Zr₂Mn₃Ni (space group R3̄m, rhombohedral) | r²SCAN | perceptual lightness L* 79 | colour parameter a* -2 | b* coordinate in CIELAB colour space 3 | chroma C* 4
TlCr4VS8 (space group Cm) | r²SCAN shifted to the HSE06 gap | calculated absorption edge offset above Eg 0.01 eV | threshold energy for direct absorption of 10 per micrometer 2.05 eV | limiting efficiency of a 0.5-micrometre-thick solar cell based on the direct absorption spectrum 21.6 %